{"formula": "regular Hf-O bond near the interface of HfSiO₄-covered Si(001)", "case": "1.4 Å into the amorphous HfSiO4 from interface 1, the upper (001) face of Si against HfSiO4, total charge 0, reaction: Hf-O + H2O → Hf-OH + H-O", "xc": "r2SCAN+rVV10", "remark": "one path at one site in one model; the bonds that change differ from those named; not checked against measurements", "forward barrier [eV]": 1.80, "reverse barrier [eV]": 0.56, "reaction energy (final less initial state) [eV]": 1.24}
{"formula": "three-coordinated Si defect (2 × Si, 1 × O neighbors) near the interface of Si(001) with SiO₂", "case": "1.2 Å into the Si from interface 1, total charge +1, reaction: Si-H + H in a bond of the channel → bare Si + H2", "xc": "DFT-r2SCAN", "remark": "one path at one site in one model; the reactants have a lower arrangement; the same calculation in HSE06 missed its lab check", "forward barrier [eV]": 1.11, "reaction energy (final less initial state) [eV]": 0.39}